DFT results

a free-standing (111) film of 5 cation layers cut from monoclinic (P21/c) ZrO2, with 1 H2O taken up on each face per 49 Å² cell; PBEsol on r2SCAN+rVV10 geometries (remark: not checked against measurements); energy relative to the bulk monoclinic (P21/c) phase and free H2O at 0 K 238.6 meV per cation
a free-standing (010) film of 6 cation layers cut from monoclinic (P21/c) Hf0.5Zr0.5O2, Hf and Zr in alternate planes, with 4 H2O taken up on each face per 27 Å² cell; one-shot HSE06 on r2SCAN+rVV10 orbitals and geometries (remark: not checked against measurements); energy relative to the bulk monoclinic (P21/c) phase and free H2O at 0 K -205.9 meV per cation
freestanding HfO2 membrane with (001) faces and 6 cation layers, derived from the centrosymmetric Pbcn polymorph, Miller indices referred to a 4.9 × 5.7 × 5.2 Å cell, 1 H2O adsorbed per 28 Å² surface cell on each side; LDA on r2SCAN+rVV10 geometries (remark: not checked against measurements); energy relative to the bulk monoclinic (P21/c) phase and free H2O at 0 K 374.3 meV per cation; energy of the crystal that it was cut from relative to the bulk monoclinic (P21/c) phase 184.9 meV per cation